First-principles data

A15 Cr3Pt / WC / average DOS within approximately ±0.4 eV of the Fermi level: 1.394 states/eV per atom
TaW2S5Se (Cm, no. 8), P-for-S substitution (site 3 of 3), 20% P / HSE06+D3(BJ) / average DOS within approximately ±0.4 eV of the Fermi level: 0.398 states/eV per atom
Sc6Ag5Bi intermetallic (Immm, no. 71), neutral Ag vacancy (site 1 of 3), 24-atom cell / HISS / average DOS within approximately ±0.4 eV of the Fermi level: 0.512 states/eV per atom
Ti5Ru4Cu intermetallic (P4/m, no. 83), neutral Ti vacancy (next to 8 Ru), 30-atom cell / HSEsol / average DOS within approximately ±0.4 eV of the Fermi level: 0.448 states/eV per atom